Simulation summary

According to HSE06 hybrid DFT, BaAg4Zn4 in I4/m, tetragonal has a computed bandgap energy of 0.00 eV.